## NO on Si-terminated tetragonal MoSi2(112)
detailed balance with unit sticking on optB88-vdW//rev-vdW-DF2 results
remark: the same calculation in rev-vdW-DF2 missed its lab check on binding energies; the surface itself rearranges
log10 k_des(200 °C) in s⁻¹: -9.7
log10 k_des(300 °C) in s⁻¹: -5.0
log10 k_des(400 °C) in s⁻¹: -1.8